| crystal | symmetry | functional | result | measured |
|---|---|---|---|---|
| tetragonal Ta4SiP | P4/mcc, #124 | r2SCAN | mean Bader charge (Ta) 0.73 e; mean Bader charge (Si) -1.33 e; mean Bader charge (P) -1.59 e | - |
| tetragonal ordered Cd0.5Zn0.5SiP2 | I-4, #82 | r2SCAN | electron effective mass 0.43 electron masses | - |
| C13H16O4S | P21 | HSE06 | computed band gap 4.79 eV | - |
| monoclinic lithium rhodium iridium oxide Li4RhIrO6 | C2, #5 | r²SCAN shifted to the HSE06 gap | refractive index at 589 nm (along b) 1.60; refractive index at 589 nm (at 6° from a) 1.85; refractive index at 589 nm (nearly perpendicular to the ab plane) 1.72 | - |
| monoclinic potassium bismuth neptunium sulfide K3Bi2NpS6 | C2/m, #12 | r²SCAN+rVV10 shifted to the HSE06 gap | refractive index at long wavelengths 2.46; electronic permittivity 6.03; refractive index at 589 nm 2.63; birefringence at long wavelengths 0.183; birefringence at 589 nm 0.241; onset of direct absorption at 1 per μm 2.62 eV | - |
| cubic La-Co-Al compound La12Co6Al | Im-3, #204 | r2SCAN | log moment slope with log volume 3.22; hydrostatic bulk modulus 36.6 GPa | - |
| orthorhombic Pt-Cu-Al compound PtCu5Al6 | Immm, #71 | r2SCAN | interband ε2 (0.5 eV) 73; interband ε2 (0.75 eV) 47; interband ε2 (1 eV) 37; interband ε2 (1.25 eV) 44; interband ε2 (1.5 eV) 42; interband ε2 (2 eV) 29 | - |
| trigonal zinc manganese sulfide Zn4MnS5 | P3m1, #156 | r2SCAN | electrons per atom (filled shells, Zn 3d) 10; band centre from the valence band top (filled shells, Zn 3d) -6.70 eV; electrons per atom (filled shells, Mn 3d) 5.3; band centre from the valence band top (filled shells, Mn 3d) -2.57 eV; electrons per atom (filled shells, S 3p) 5.2; band centre from the valence band top (filled shells, S 3p) -3.16 eV | - |
| tetragonal La-Ag-Zn-Al compound La2Ag3ZnAl4 | P-4m2, #115 | r2SCAN | resistivity times mean free path along worst axis 21.2 ×10⁻¹⁶ Ω m² | - |
| tetragonal zirconium nickel germanide ZrNi15Ge4 | P4/mmm, #123 | r2SCAN | nearest neighbours (Ni–Ge) 2.49 Å; nearest neighbours (Ni–Ni) 2.49 Å; nearest neighbours (Zr–Ni) 2.53 Å | - |
| monoclinic SiPN3 | P21, #4 | r²SCAN shifted to the HSE06 gap | refractive index at long wavelengths 1.94; electronic permittivity 3.77; refractive index at 589 nm 1.97; birefringence at long wavelengths 0.096; birefringence at 589 nm 0.107; Abbe number 48 | - |
| monoclinic MgSiF6·6H2O | P21/c, #14 | r²SCAN+rVV10 shifted to the HSE06 gap | refractive index at 589 nm (along b) 1.36; refractive index at 589 nm (at 34° from a) 1.36; refractive index at 589 nm (at 43° from c) 1.38 | MgSiF6(H2O)6 (phase not stated): refractive index 1.3439 (at 589 nm, in the basal plane, 298 K) |